Simulation summary

## non-crystalline HfSiO4, reaction Si-O + HBr → Si-Br + H-O of one molecule with one Si-O bond, in the product formed at one bond taken as typical, 1.63 Å long, attacked Si 4-fold coordinated by O, leaving O attached to 1 Si and 1 Hf at 137° from the bond
r2SCAN+rVV10 results
remark: a learned potential made the glass; other bonds change too; the molecule splits at another bond first
net charge on the attacked Si by Bader partitioning: 3.15 e
atoms-in-molecules (AIM) net charge of the leaving oxygen: -1.34 e
Bader charge of the bromine from the molecule: -0.69 e
Bader charge on the transferred H atom: 0.60 e

## zb-AlN:Li,V with Li on 12.5% and V on 12.5% of cation sites, 0 GPa, Al36Li6V6N48 quasirandom supercell, single configuration
r2SCAN+rVV10 results
effective coordination number of nitrogen: 3.8
mean N bond length: 1.883 Å

## cubic Mo (space group No. 229), Re randomly substituted for Mo, mean over directions with stationary atoms, 6.0 defects for every 100 sites of the host lattice
LDA + Kubo-Greenwood on PBEsol geometries results
remark: spin-orbit coupling, which is left out, would probably raise it
ρ0: 1.2 μΩ·cm
residual electrical resistivity normalized by defect concentration: 0.20 μΩ cm per % of sites

## a-In–Ga–Zn–O with cation ratio In:Ga:Zn = 1:1:2, Zn atom (neighbours O at 1.98, 1.99 and 2.00 Å; H at 1.60 Å; nearest metal Zn at 2.77 Å; 1.6 Å from the defect) at an O vacancy holding two H (charge 0; as two H on metals; the missing O was bonded to 1 Ga and 2 Zn; nearest metals Ga at 1.9 Å, Zn at 1.9 Å, Zn at 2.1 Å, Zn at 3.1 Å and Ga at 3.3 Å)
LAK ΔSCF on r2SCAN geometries results
remark: not checked against measurements; a learned potential made the glass
core-electron binding energy shift ΔCEBE of Zn 2p from the Zn mean in the defect-free film: 0.03 eV

## cubic Au (space group No. 225), isolated 1.19 nm thick (111) slab, slab of 5 atomic layers, ordered F adlayer (6.8 atoms/nm²) on the top surface
PBEsol on rescaled r2SCAN geometries results
remark: this method missed its lab check on elements' work functions
(Φ_top + Φ_bottom)/2: 6.18 eV

## bare Ti-terminated TiN(111), etch step CHF3(g) → CHF2 (on 3 Ti) + F (on 3 Ti) (CHF3 breaking its C-F bond), 0.93 nm² supercell
r2SCAN+rVV10 results
remark: not checked against measurements; r2SCAN+rVV10's magnetism here may be an artefact
activation energy Ea, referenced to the adsorbed state: 0.48 eV
apparent activation barrier relative to the separated reactants: 0.22 eV
max_(i<j) (Ej − Ei) along the reaction path: 0.48 eV

## tetragonal MgF2 (space group No. 136), rutile-type, (110)[001] shear, all other stress components relaxed
RPBE results
remark: not checked against measurements
critical engineering shear strain at the stress peak: 23.4 %

## gas-phase dissociative electron attachment e⁻ + Te(NEt2)(OH) → Te(NEt2) + OH⁻
r2SCAN-D4//ωB97X-D3(BJ) results
remark: not checked against measurements
Eth (thermochemical, 0 K): 0.97 eV

## gas-phase dissociative ionization e⁻ + ZnMe2(SMe2) → ZnMe(SMe2)⁺ + CH3 + 2 e⁻
CCSD(T)//ωB97X-D3(BJ) results
remark: not checked against measurements
Eth (thermochemical, 0 K): 8.18 eV

## a-In–Ga–Zn–O with cation ratio In:Ga:Zn = 1:2:1, Zn atom (neighbours O at 1.83, 1.86 and 1.90 Å; nearest metal Ga at 3.10 Å; 2.39 Å from the defect) at an O vacancy (charge +2; the missing O was bonded to 1 In, 1 Ga and 1 Zn; nearest metals Zn at 2.4 Å, Ga at 2.8 Å, In at 2.9 Å, Ga at 3.1 Å and Ga at 3.2 Å)
HSE06 ΔSCF on r2SCAN geometries results
remark: not checked against measurements; a learned potential made the glass; without the cell's charged background, about 0.2 eV higher per unit of positive charge
core-electron binding energy shift ΔCEBE of Zn 2p from the Zn mean in the defect-free film: 0.92 eV

## substitutional Bi on the Mo site in amorphous MoN, averaged over the different sites
r²SCAN results
remark: not checked against measurements; a learned potential made the glass
site-substitution energy against elemental bulk Bi and Mo: 4.35 eV

## ordered Hf0.5Zr0.5O2 (space group No. 7), Hf-site Ge (Ge(Hf)), μ_tot(q = 0) = 0 μB, μ_tot(q = -1) = 1 μB
r²SCAN results
remark: one charge is never the lowest (negative U); this method missed its lab check
(-/0) thermodynamic transition level above the valence band edge: 3.33 eV
(-/0) thermodynamic transition level below the conduction band edge: 1.14 eV

## N occupying an interstitial site under the Si-terminated (021) face of C49-TiSi2, axes a < c < b, the most weakly bound atom of an adsorbed layer of 9.8 N atoms/nm² (8 per cell), with the others left on the surface, most stable site 2.37 to 4.73 Å deep
r2SCAN+rVV10 on rescaled rev-vdW-DF2 geometries results
remark: the same calculation in rev-vdW-DF2 missed its lab check on pure metals; the real surface would probably be partly covered by its own adatoms; the layer reconstructs the surface, and other reconstructions may be lower; reference state: metastable, as a structure with one of the layer's atoms under the surface lies lower
energy referenced to nitrogen adsorbed on the surface: 1.59 eV

## the aqueous half-reaction [WO3F(OH)]²⁻ + H2O + H⁺ + e⁻ ⇌ [WOF(OH)4]²⁻
PBE0-D3(BJ)/SMD//B3LYP-D4 with 12 explicit outer waters results
remark: the method's mean absolute error on like measurements is 0.19 V
E°_red (vs. SHE): -0.64 V

## ceria (CeO2) (space group Fm-3m), Ti on Ce's site
r²SCAN results
remark: this charge state isn't settled
Bader charge of the Ti atom in charge state +4: 2.31 e

## the aqueous oxidation of the Si-Si bond of SiH2(OH)-SiH2BH3⁻ (a cluster model of boron-doped silicon) by peracetic acid, 3 further explicit waters, etchant at 1 mol/L, an alternative to the lowest path found, multistep oxidation
PBE0-D3(BJ)/SMD//B3LYP-D4 results
remark: this method missed its lab check
Gibbs free energy barrier at 25 °C (largest rise from the reactants or any preceding minimum): 84.2 kJ/mol

## a-In–Ga–Zn–O with cation ratio In:Ga:Zn = 5:1:6, O atom (bonded to 1 In and 3 Zn; 2.66 Å from the defect) at an O vacancy holding two H (charge +2; as one H on metal and a hydroxyl; the missing O was bonded to 1 In and 2 Zn; nearest metals Zn at 1.9 Å, Zn at 2.0 Å, In at 2.2 Å, Zn at 2.7 Å and Zn at 3.1 Å)
r²SCAN results
remark: such values missed their lab check; a learned potential made the glass
nuclear quadrupole coupling constant C_Q of ¹⁷O: -2.05 MHz
quadrupolar asymmetry parameter ηQ: 0.11

## monoclinic ZrO2 (space group P21/c), La on Zr's site next to La on Zr's site, charge -1, spin 1/2, about C1 symmetry, nucleus: O with 3 Zr at 2.06 to 2.15 Å, 2.56 Å from the atom with the most spin
DD-PBE0 on HSE06 geometries results
remark: this charge is never the stable one; the sign means little, as η is near 1
¹⁷O NQCC: 1.09 MHz

## CH3CHC* dissociation into CH2CHC* + H* on ScSi(010) (Sc/Si termination, c < a < b setting)
optB88-vdW//rev-vdW-DF2 results
remark: not checked against measurements
reaction energy relative to isolated adsorbed species, without coadsorbate interactions: -0.05 eV

## cubic GaAs (space group No. 216), substitutional Sn on the Ga site at the Ga-core vacancy-type Frank partial, partial with b = 1/3⟨111⟩ bounding a (111) stacking fault, ξ ∥ ⟨110⟩, lowest-energy core of those found, 1 defect per 16.0 Å of line length
r²SCAN results
remark: this method missed its lab check in Si; includes the potential of a charged line, which depends on the cell
defect–dislocation interaction energy at defect charge q = +1, with attraction counted as positive: 0.40 eV

## Zr(C2H5)F3* → Zr(C2H4)F3* + H* on the Al-terminated D0₂₃ ZrAl3(110) surface
harmonic transition-state theory on optB88-vdW//rev-vdW-DF2 results
remark: the same calculation in rev-vdW-DF2 missed its lab check on barriers; the barrier may be too low, as DFT didn't follow the whole path
log₁₀ of the forward rate constant kf (s⁻¹) at 200 °C: 7.9
log₁₀ of the forward rate constant kf (s⁻¹) at 300 °C: 8.8
log₁₀ of the forward rate constant kf (s⁻¹) at 400 °C: 9.4
log10 kb (s⁻¹ per site, unit coverages) at 300 °C: 8.5

## In-Ga-O in the amorphous phase (In:Ga at. ratio 1:1), Ga atom (with a share of the trapped electrons; neighbours O at 1.91, 1.95 and 2.02 Å; nearest metal In at 2.67 Å; 4.46 Å from the defect) at interstitial H (charge -1; as a hydroxyl; nearest metals Ga at 2.3 Å, Ga at 2.5 Å, In at 2.5 Å, In at 3.2 Å and In at 3.2 Å)
HSE06 ΔSCF on r2SCAN geometries results
remark: not checked against measurements; a learned potential made the glass; metals trap two of the electrons, and in HSE06 such forms are almost never as stable as charge +1; includes a lasting rearrangement of the glass; without the cell's charged background, about 0.2 eV higher per unit of positive charge
core-electron binding energy shift ΔCEBE of Ga 2p from the Ga mean in the defect-free film: -0.52 eV

## hexagonal Ti2AlC (space group No. 194), vacancy-mediated migration of Rh, Al-site substitutional–vacancy pair, vacancy also on the Al site
optB86b-vdW on r2SCAN geometries results
remark: the same calculation in r2SCAN missed its lab check; diffusion in real samples may be far faster
Q with thermal equilibrium vacancies (relative to bulk Al): 3.61 eV

## diamond(100)-(2×1), with one H on each dimer atom, after replacing 1.0 H per nm² by F, removal of one surface atom as CF(g), 1.01 nm² supercell
RPBE//r2SCAN+rVV10 results
remark: not checked against measurements; an upper bound
minimum removal energy over the sites sampled, any ligands coming from the surface: 8.22 eV

## the reaction Ni(iPr-dad)2(g) + 25/2 O2(g) → Ni(s) + 12 CO2(g) + 4 HCN(g) + 13 H2(g) + H2O(g), iPr-dad: 1,4-diisopropyl-1,4-diazabutadiene
optB88-vdW//rev-vdW-DF2 results
remark: this method missed its lab check, putting depositions too far uphill
ΔE_rxn (electronic): -40.18 eV
Gibbs free energy of reaction at 200 °C and 1 bar partial pressure of each gas: -53.12 eV
Gibbs free energy of reaction at 300 °C and 1 bar partial pressure of each gas: -55.28 eV
Gibbs free energy of reaction at 400 °C and 1 bar partial pressure of each gas: -57.48 eV

## gaseous SbH2(NiPr2)⁻, doublet, anion of: (diisopropylamido)dihydridoantimony
ωB97X-D3(BJ) results
remark: the ion is at best metastable
shortest Sb–H bond length (central atom to ligand): 1.721 Å
maximum Sb–H distance (central atom to ligand): 1.801 Å
interatomic distance d(Sb-N): 2.435 Å
angle subtended at Sb by two H atoms: 86 degrees
minimum bond angle θ(H–Sb–N): 82 degrees
largest angle subtended at Sb by H and N: 136 degrees

## o-HfO2 (space group No. 29), complex of Hf-site Sc and Hf-site Al (Sc(Hf)–Al(Hf)), charge -1, spin 1/2, about C1 symmetry, nucleus: Sc with 7 O at 2.04 to 2.57 Å, part of the defect, 2.57 Å from the atom with the most spin
DD-PBE0 on HSE06 geometries results
remark: transition-metal guests' couplings missed their lab check; this charge is never the stable one; the electron may be partly the host's own
isotropic ⁴⁵Sc hyperfine coupling constant A_iso: -4.72 MHz
anisotropic hyperfine constant b of ⁴⁵Sc (A∥ = a + 2b): 1.26 MHz

## amorphous In-Ga-Zn oxide (In:Ga:Zn = 4:1:1), Ga atom (neighbours O at 1.80, 1.85 and 1.89 Å; H at 1.64 Å; nearest metal In at 3.36 Å; 1.64 Å from the defect) at interstitial H (charge -1; as H on metal; nearest metals Ga at 1.6 Å, In at 2.0 Å, In at 3.1 Å, In at 3.3 Å and In at 3.4 Å)
LAK on r2SCAN geometries results
remark: such values missed their lab check; a learned potential made the glass; usually not the lowest form at this charge; includes a lasting rearrangement of the glass; the sign means little, as η is near 1
⁷¹Ga quadrupolar coupling constant C_Q: 12.1 MHz
quadrupolar asymmetry parameter ηQ: 0.96

## the reaction AlH3(N(CH3)3)* → AlH2(N(CH3)3)* + H* on Al/Ir-terminated IrAl(110) precovered with 3.9 Al per nm², 1.02 nm² cell
optB88-vdW//rev-vdW-DF2 results
remark: the same calculation in rev-vdW-DF2 missed its lab check on clean surfaces' barriers; the surface itself rearranges; the barrier may be far too high, as the path may not begin at the reactant's lowest pose; the saddle has no imaginary mode on a rigid slab; an earlier saddle may be higher
activation energy from the adsorbed reactant: 0.28 eV

## bare MgO (100) substrate, Cl atom (in Cl3Si; bonded to Si, and to Mg of the surface; Cl-Si 2.19 Å, Cl-surface Mg 2.67 Å; one of 2 alike) of the adsorbed product of the step Si2Cl6 → SiCl3* + SiCl3* (SiCl3 = trichlorosilyl), surface coverage 0.71 nm⁻²
r2SCAN on r2SCAN+rVV10 geometries results
remark: the product may have lower forms
ground-state q_Bader(Cl): -0.80 e
Bader charge of Cl with the core hole (hole charge included): -0.05 e
screening electrons gained by the adsorbate with the core hole (Bader count, which overstates charge transfer): 0.12

## body-centered cubic W, W-vacancy-assisted migration of W-site Zr, path: the lowest for long-range travel
RPBE results
remark: the same calculation in PBEsol missed its lab check
activation volume for migration (positive when the barrier increases with pressure): 0.7 Å³
strain derivative of the migration barrier for biaxial strain in the (110) plane (tensile positive), minimum over orientations: -72 meV/%
dE_m/dε for in-plane biaxial strain, (110) plane (ε > 0 in tension, max. over orientations): 52 meV/%
lowest (signed) strain coefficient of the migration energy among orientations, under uniaxial tension along [100]: -10 meV/%
highest change in migration barrier per unit tensile strain over all orientations, uniaxial stress along [100]: 2 meV/%

## clean (11-20) face of InN, reaction AlCH3(g) → AlCH3* (adsorption of a growth species), 1.40 nm² supercell
rev-vdW-DF2//r2SCAN+rVV10 results
remark: not checked against measurements
E_ads (negative for exothermic adsorption): -3.15 eV